formula	space group	case	method	γ_surf [J/m²]	measured
NdPd2O4	I4_1/a	(001) facet, half a plane of Pd termination above 2 O	r2SCAN	1.81	-
TlTmSe2	R-3m	(10-17) facet, half a plane of Tl termination above Se	r²SCAN+rVV10	0.51	-
ScRhZn4	F-43m	(110) facet, half a plane of Zn termination above ScRhZn2	r2SCAN	1.69	-
SiO2	P2_1/c	(001) facet, O termination above SiO	r2SCAN	1.72	SiO2 (phase not stated): mean surface energy = 0.287 J/m² (surface free energy in vacuo)
Zr5Ge3N	P6_3/mcm	(10-10) facet, Ge termination above Zr	r2SCAN	1.85	-
α-Sr2VO4	-	(101) facet, half a plane of O termination above Sr	r2SCAN	1.17	-
Ca2P2Se6	P2_1/c	(100) facet, Se termination above Se and Ca	r2SCAN	0.25	-
TeSeO	P2_1/m	(100) facet, Se termination above O	r²SCAN+rVV10	0.25	-
δ-Ni5Ga3	-	(110) facet, half a plane of NiGa termination above Ni	r2SCAN	1.84	-
CdSnP2 chalcopyrite	-	(110) facet, CdSnP2 termination above CdSnP2	r²SCAN+rVV10	0.83	-
CsBa2Cr2F11	I4/mmm	(103) facet, half a plane of F termination above 2 F	r²SCAN+U	0.42	-
In2SnBi2	C2/m	(010) facet, In2SnBi2 termination above In2SnBi2	r²SCAN+rVV10	0.42	-